{"formula": "TaNbC₂", "sg": "P6̄m2, no. 187", "case": "under 10 GPa pressure", "xc": "DFT (LDA)", "average volume per atom [Å^3/atom]": 10.5}
{"formula": "LuAu2", "sg": "P6/mmm", "case": "+1.2% uniaxial strain along [0001]", "xc": "DFT (PBEsol)", "lowest optical-branch frequency at the BZ center (negative for an imaginary mode) [cm-1]": 48.19}